[r²SCAN+U] RbBa2V2F11 (I4/mmm, no. 139): net magnetic moment μ = 0.00 μB/atom
[r²SCAN] Ag3InF7 (Cm, no. 8): net magnetic moment μ = 0.09 μB/atom
[r²SCAN] CrRh6Pt (P4/mmm, no. 123): net magnetic moment μ = 0.05 μB/atom
[r²SCAN] HfCo4Zn (F-43m): net magnetic moment μ = 0.94 μB/atom
[r²SCAN] Sc5Ni2 (C2/c, no. 15): net magnetic moment μ = 0.00 μB/atom
[r²SCAN] Fe2Pd3Pt2 (Cmmm, no. 65): net magnetic moment μ = 0.00 μB/atom
[r²SCAN] Sr4Pd2Pt (R-3m, no. 166): net magnetic moment μ = 0.04 μB/atom
[r²SCAN] ThCr2Si2-type TlCo2Se2 (I4/mmm): net magnetic moment μ = 0.00 μB/atom
[r²SCAN+U] AlVAsO6 (P42nm, no. 102): net magnetic moment μ = 0.00 μB/atom
[r²SCAN] Sr2CoAsN (P4/mmm): net magnetic moment μ = 0.00 μB/atom
[r²SCAN] YNi9In2 (P4/mbm, no. 127): net magnetic moment μ = 0.00 μB/atom
[r²SCAN+U] BaCu2Ge3O9·H2O (Cmcm): net magnetic moment μ = 0.11 μB/atom